DFT results

PBEsol+DMFT run on FePt3 (P4/mmm), Ag-on-Pt substitution (site 1 of 2), 1 of 24 replaced finished: largest long-lived d-shell local moment in the paramagnetic state = 2.908 μB, maximum short-time (τ = 0) d-shell moment = 3.047 μB
r²SCAN+rVV10 run on dhcp FeH (P63/mmc), (11-20) surface, 6.5 Å film (remark: doubtful: it includes the strain energy of another functional's geometry) finished: surface energy = 1.96 J m⁻²
TASK run on Ti4C2PSe (P-6m2), neutral P-on-Se antisite, 32-atom cell finished: DOS within ~0.4 eV of EF = 0.404 states/eV per atom
DD-RSH-CAM run on HPbSeBr (C2/m) finished: calculated width of the largest electronic gap close to EF = 2.727 eV, calculated E_LUMO − E_HOMO = 2.727 eV
EV93 run on Cu2ZrF8 (I422) finished: net spin moment = 0.18 μB/atom
BEEF-vdW run on BaMg2Au (Cmcm) (remark: doubtful: it includes the strain energy of another functional's geometry) finished: ΔHf = -0.44 eV per atom
vdW-DF3-opt1 run on Nb8Ru, slab cut parallel to the (101) plane, parent-cubic {310} orientation, with a thickness of about 9 Å finished: work function φ = 3.92 eV
HISS run on MnCo5Ga2 (I4/mmm) finished: net spin moment = 1.53 μB/atom
GGA-PBEsol run on MnFe2Pt2Ni (P4/mmm), (110) surface, 7.6 Å film (remark: not the ground state) finished: mean nearest-neighbour (NN) spacing = 2.505 Å, distance between the top and bottom atomic planes of the slab = 6.399 Å, shortest interatomic contact = 2.368 Å
HSE run on SrCa4Mg, slab cut parallel to the (110) plane, approximately 8 Å thick, indexed in the ordered unit cell, with La on the outermost Ca sites finished: work function φ = 2.82 eV
r²SCAN run on Li2SrPH (Cmcm) finished: ΔHf = -0.87 eV per atom
GGA-PBEsol run on Ta3Ni2 (I4/mmm) finished: V/N = 14.8 Å^3/atom
optB86b-vdW run on InGa4AlP6 (Pmm2) finished: calculated width of the largest electronic gap close to EF = 1.496 eV, calculated E_LUMO − E_HOMO = 1.496 eV
r²SCAN run on Sn3Ge11 (R3m), neutral Ge vacancy (site 7 of 11), 42-atom cell, Ge-rich finished: defect formation energy = 1.44 eV
DFT-LDA run on AgIn4AlTe8 (P-42m), Bi-on-Te substitution (next to 1 Ag and 2 In), 1 of 16 replaced (remark: doubtful) finished: total magnetization of the cell = 0.270 μB, largest atomic spin magnetic moment = 0.044 μB
HSE run on Li2BaGeO4 (100) (I-42m), slab thickness = 5.4 Å finished: VBM depth below vacuum = 6.44 eV